- clean W(110) surface, reaction RuCpEt(CO)2 → Ru(C5H5)(CO)2* + Et* (RuCpEt(CO)2 = dicarbonyl(cyclopentadienyl)(ethyl)ruthenium), supercell area of 1.13 nm²: r2SCAN+rVV10 Bader charge on the reacting W atom in the transition state -0.01 e, Bader charge on the reacting Ru atom in the transition state 0.59 e, Bader charge on the reacting C atom in the transition state -0.38 e